## NdFe5Ga7 in Imm2, (1 0 1)-oriented surface
r2SCAN results
surface energy: 1.40 J/m²

## Co6Sn2B in Fm-3m, (1 1 0)-oriented surface
r2SCAN results
surface energy: 1.72 J/m²

## GdRu2B2 in Fddd, (010) surface
r2SCAN results
surface energy: 2.12 J/m²

## Sc5O2 in C2/c, (1 1 2)-oriented surface
r2SCAN results
surface energy: 1.19 J/m²

## Cu2Cd2In in P-3m1, (10-10)-oriented surface
r2SCAN results
surface energy: 0.97 J/m²

## perovskite yttrium orthoscandate, (0 2 1)-oriented surface
r2SCAN results
surface energy: 1.63 J/m²

## GdCo3Ga2 in P6/mmm, (11-20) surface
r2SCAN results
surface energy: 1.65 J/m²

## AgGa5O8 in F-43m, (311) surface
r2SCAN+rVV10 results
surface energy: 1.04 J/m²

## AgHgBr3 in Cmc21, (1 1 0)-oriented surface
r2SCAN+D4 results
surface energy: 0.19 J/m²

## MnAl2O4 spinel in Fd-3m, (311) surface
r2SCAN+U+rVV10 results
remark: may be polar
surface energy: 1.99 J/m²

## MoPt2 in Immm, (0 1 5)-oriented surface
RPBE results
surface energy: 2.08 J/m²

## Ce2SnO2 in I4/mmm, (1 0 1)-oriented surface
r2SCAN results
remark: perhaps lowered by a distortion
surface energy: 0.87 J/m²

## Ni2FeSbO6 in R3, (11-23) surface
r2SCAN+U results
remark: may be polar
surface energy: 1.47 J/m²

## TiSnS2 in R-3m, (01-18)-oriented surface
r2SCAN results
surface energy: 0.39 J/m²

## 4H-stannic sulfide, (0001)-oriented surface
r2SCAN results
surface energy: 0.03 J/m²

## TeS4O14 in P21/c, (1 0 -1)-oriented surface
r2SCAN+rVV10 results
surface energy: 0.20 J/m²

## Fe11Si5 in I4/mmm, (1 1 0)-oriented surface
r2SCAN results
surface energy: 1.87 J/m²

## Fe5Ga3Ge2 in C2/m, (110) surface
r2SCAN results
surface energy: 0.89 J/m²

## Ca2Au2Bi in Cmmm, (111) surface
r2SCAN+rVV10 results
surface energy: 0.81 J/m²

## potassium orthomolybdate in C2/m, (1 0 0)-oriented surface
r2SCAN results
surface energy: 0.27 J/m²

## LaCuSi in P63/mmc, (20-23)-oriented surface
PBEsol results
surface energy: 1.27 J/m²

## Ta5Ga3 in I4/mcm, (2 1 1)-oriented surface
r2SCAN results
surface energy: 2.51 J/m²

## Bi24NbSb7S48 in P1, (1 1 1)-oriented surface
r2SCAN+rVV10 results
surface energy: 0.31 J/m²

## NiAs-type vanadium monophosphide, (10-12)-oriented surface
PBEsol results
surface energy: 2.18 J/m²